DFT results

Nb2WMoSi8 (space group #35), neutral hydrogen in an interstitial position (H_i), 36-atom simulation cell, with respect to the elemental phases
functional: BEEF-vdW
remark: doubtful: it includes the strain energy of another functional's geometry
formation energy E_f: 0.7 eV

Rb2TeO2F4 (space group C2/m), (110) surface, 15.6 Å film
functional: HISS
remark: doubtful: it includes the strain energy of another functional's geometry
surface energy γ: 0.2 J m⁻²

LaYCu2O4 (space group P-3m1), N substituting for O (site 2 of 2), 1 in 16
functional: DFT-HSE06
calculated largest energy gap near the Fermi level: 2.670 eV
calculated highest occupied to lowest unoccupied eigenvalue gap: 0.801 eV
total spin magnetic moment of the cell: 1 μ_B
highest spin moment of any atom: 0.402 μ_B

ScHfTe4 (space group P2/m), sheet, 1 layer
functional: vdW-DF-cx
average DOS within approximately ±0.2 eV of the Fermi level: 0.355 states/eV per atom

Ru2GeSn (space group P4/mmm), neutral Ru vacancy, 32-atom cell, from the pure elements
functional: optB88-vdW
remark: doubtful: it includes the strain energy of another functional's geometry
formation energy E_f: 0.0 eV

germanium (space group #96), tungsten at a substitutional site (WGe) (site 1 of 2), 1 out of 48
functional: WC
remark: doubtful: the moment doesn't fit the electron count, so bands are partly filled on this k-mesh
total spin magnetic moment of the cell: 1.745 μ_B
highest spin moment of any atom: 1.248 μ_B

BaRuPF (space group #129), (100) face, 10.2 Å thick
functional: DFT-r2SCAN
average DOS within approximately ±0.2 eV of the Fermi level: 0.242 states/eV per atom

Y3C2, film, in (11-20) orientation,, ~7 Å thick, outermost Y replaced by Sc
functional: SG4
work function φ: 2.6 eV

Cu2ZnSnO4 (space group Pmm2), In substituting for Cu (site 1 of 2), 1 in 8
functional: HSE06+D3(BJ)
remark: doubtful: it includes the strain energy of another functional's geometry
substitutional energy: -0.3 eV

Hf2Ti4PdSb (space group #6)
functional: DFT-r2SCAN
incompressibility: 129 GPa

potassium hydrosulfide (space group #26), sulfur-site phosphorus (PS) (site 2 of 2), 1 out of 8
functional: DFT (LDA)
remark: doubtful: differences from other cells or methods may come from unequal k-meshes, smearings or other settings
highest spin moment of any atom: 0.345 μ_B

Cd3ZnS4 (space group Amm2)
functional: DD-RSH-CAM
calculated largest energy gap near the Fermi level: 2.753 eV
calculated highest occupied to lowest unoccupied eigenvalue gap: 2.753 eV

Be2Y2SiO7 (space group P-421m), (100) surface, 10.9 Å film
functional: HISS
remark: doubtful: it includes the strain energy of another functional's geometry
surface energy γ: 1.4 J m⁻²

Ta5Pt (space group #65)
functional: MACE-MPA-0 (machine-learned potential)
formation energy per atom: -0.2 eV per atom

MgCd2Ga (space group #63)
functional: vdW-DF3-opt1
average DOS within approximately ±0.4 eV of the Fermi level: 0.327 states/eV per atom

YSc2Ti3Pt3 (space group #38)
functional: rVV10+SOC
average DOS within approximately ±0.4 eV of the Fermi level: 1.071 states/eV per atom
E_mix (ref. ScTiPt and YTiPt, both P-62m): 4.103 meV per atom